DFT results

Compound; Functional; Computed min. direct gap [eV]; Crystal density [g/cm³]; Energy above the convex hull of competing phases [meV/atom]
Ruddlesden–Popper NaLaTiO4; HSE06; 4.37; 4.93; 16